Compound, Space group, System, Method, Remark, Result, expt.
cobalt platinum palladium silicide Co₂PtPdSi₄, "Pm, #6", -, LDA, -, DOS within ~0.2 eV of EF 0.271 states/eV per atom, -
CO₆Si₂, "C2, #5", at 5 GPa, PBE, -, computed minimum vertical band gap 6.763 eV, -
Sr2HfZrO6, I4/m, -0.8% biaxial strain in the (001) plane, PBEsol, -, lattice strain perpendicular to the (001) planes 0.413 %, -
BaO₆SrTiZr, "F-43m, #216", -, rSCAN, -, computed band-gap energy 2.84 eV, -
niobium selenide NbSe₂, -, "2D sheet, -1.5% biaxial strain in its plane", PBE, -, DOS within ~0.2 eV of EF 0.889 states/eV per atom; strain energy per atom 6.333 meV/atom; mean normal membrane stress (tension positive) -1.890 N/m, -
zinc tin oxide ZnSn₇O₈, "I4mm, #107", -, MACE-MPA-0+D3(BJ) (machine-learned potential), -, atomic volume 17.7 A^3/atom, -
potassium lithium copper telluride KLiCu₂Te₂, "P-3m1, #164", -, PET-OMAD-S (machine-learned potential), -, lowest zone-center optical phonon frequency (negative if imaginary) 31.77 cm⁻¹, -
AlGaPSb, "R3m, #160", -, SevenNet-l3i5 (machine-learned potential), -, elastic constant C44 25.76 GPa, -
intermetallic AlIn₃, "Pm-3m, #221", -, PBEsol, without LO-TO splitting, maximum zone-center phonon frequency (no LO-TO splitting) 145 cm⁻¹, -
intermetallic Zr₂Ag, "I4/mmm, #139", -, r2SCAN, -, DOS within ~0.2 eV of EF 0.529 states/eV per atom; average band velocity magnitude at EF 4.398 10⁵ m/s, -
bismuth vanadium sulfide BiVS₄, "P-6m2, #187", spins alternating (0001) planes, PBE, doubtful: it includes the strain energy of another functional's geometry, relative energy vs. FM start 27.95 meV per V atom, -
GeO₄Sn, "Cmmm, #65", -, PBEsol, -, harmonic mean of the directional hole effective masses 1.340 m_e, -
hafnium titanium tungsten nitride HfTi₂W₃N₆, "P3m1, #156", -, r2SCAN, -, atomic volume 10.2 A^3/atom, -
SrPd2AsBi, I4mm, -, r2SCAN, -, atomic volume 23.0 A^3/atom, -
In3GaO6, R-3, R-3 order with 12% unlike pairs, r2SCAN0, doubtful: it includes the strain energy of another functional's geometry, E − E(R3 ordering) 9.630 meV/atom, -
FeGa4, Im-3m, -, PBE, doubtful, DOS within ~0.4 eV of EF 0.747 states/eV per atom, -
AgGeN, "P6₃mc, #186", -, PBEsol, -, DOS within ~0.2 eV of EF 0.021 states/eV per atom, -
vanadium tin telluride VSnTe₄, "P-3m1, #164", -, WC, -, DOS within ~0.4 eV of EF 0.756 states/eV per atom; spin polarization near EF 43.06 %; largest atomic spin magnetic moment 1.442 Bohr magnetons, -
L10 NiPt, P4/mmm, spins alternating (100) planes, RPBE, doubtful: the cell isn't fully relaxed, net spin moment 0.00 μB/atom, "NiPt (disordered, Fm-3m): saturation moment per atom 0.25 μB (disordered, vibrating sample magnetometer)"
indium aluminum phosphide InAlP₂, "P-4m2, #115", -, PET-MAD-S 1.6 (machine-learned potential), -, formation energy from the elements -0.54 eV/atom, -
BiMg₂SbYb, "P3m1, #156", -2.25% uniaxial strain along [0001], PBE, without LO-TO splitting, maximum zone-center phonon frequency (no LO-TO splitting) 229 cm⁻¹, -
Ga₂SSe, -, "2D sheet, +2% biaxial strain in its plane", PBEsol, -, strain energy per atom 6.427 meV/atom; mean normal membrane stress (tension positive) 1.842 N/m, -
Mg2ZrTiS6, R3, -1% uniaxial strain along [11-20], PBE, -, strain energy per atom 0.564 meV/atom; uniaxial tensile stress (negative in compression) -0.883 GPa, -
AlAs₅Ga₆P₂, "R3m, #160", +2% uniaxial strain along [0001], r2SCAN, -, computed band-gap energy 1.13 eV, -
AuBiFP, "P3m1, #156", -, PBE+D3(BJ), -, calculated density 8.347 g/cm^3; nearest-neighbor distance averaged over all atoms 2.413 Å; lattice constant a 4.159 Å; c-axis length 6.055 Å; average distance from the Bi site to its 4 nearest neighbors 2.472 Å, -
BrClCsIPb, "Pmmm, #47", +4.5% shear strain between [010] and [100], PBEsol, -, harmonic mean of the directional hole effective masses 0.140 m_e; strain energy per atom 1.633 meV/atom; shear stress component 0.280 GPa, -
S₃Se₃Zr₂, -, "2D sheet, +2% biaxial strain in its plane", LDA, doubtful, E_vac − E_CBM 4.90 eV, -
MgZnO2, R-3m, -1.2% uniaxial strain along [0001], PBE+D3, -, strain energy per atom 1.081 meV/atom; uniaxial tensile stress (negative in compression) -2.963 GPa, -
Pb2TiSnO6, P4/mmm, -, PBEsol, -, formation energy from the elements -1.92 eV/atom, -
face-centered cubic Rh, -, -, PBE, -, K0 252 GPa, "bulk modulus 270.4 GPa (298 K, isothermal)"
Fe2CoPd, R-3m, -, PET-OMat-S (machine-learned potential), -, lowest zone-center optical phonon frequency (negative if imaginary) 66.86 cm⁻¹, -
iridium gold gallium silicide Ir₂Au₂Ga₃Si₃, "Pm, #6", on the lattice of Ir2Au2Ga3Al3, revPBE, -, DOS within ~0.2 eV of EF 0.333 states/eV per atom, -